Simulation summary

Compound, Symmetry, Case, Functional, Remark, Formation energy with Fermi level in mid gap [eV], Most stable charge with Fermi level in mid gap [e]
orthorhombic PbZrO3, -, "Cu in an interstitial position, μi = μi(pure element) for every species", rev-vdW-DF2 with HSE06 band edges, a lower state may be missing; not checked against measurements, 1.38, 1
Al8SbAs7, F-43m, "Cl on As's site, an ordered alloy, on the 24g site with 4 Al neighbours at a mean 2.47 Å, with the pure elements as reservoirs", r²SCAN with HSE06 band edges, not checked against measurements, 0.81, 2